DFT results

When AuPdYLa (F4̄3m, cubic) is calculated with r2SCAN meta-GGA, the intraband plasma frequency is 5.01 eV, the root mean square (RMS) electron velocity on the Fermi surface is 5.51 ×10⁵ m/s and the ρ0λ product is 11.5 ×10⁻¹⁶ Ω m².
When AlCu (Cmcm, orthorhombic) is calculated with r2SCAN meta-GGA, the density of states at the Fermi energy is 0.24 per eV per atom.
When C₂H₁₂FFeN₆O₈S₂ (C2/c, monoclinic) is calculated with r²SCAN+rVV10, the avg. Bader vol. (Fe) is 7.4 Å^3, the avg. Bader vol. (C) is 4.1 Å^3, the avg. Bader vol. (O) is 15.7 Å^3, the avg. Bader vol. (N) is 16.9 Å^3, the avg. Bader vol. (H) is 2.8 Å^3 and the avg. Bader vol. (S) is 3.5 Å^3.
When CuLuBaS₃ (Cmcm, orthorhombic) is calculated with r2SCAN meta-GGA, the formation energy is -1.96 eV atom⁻¹.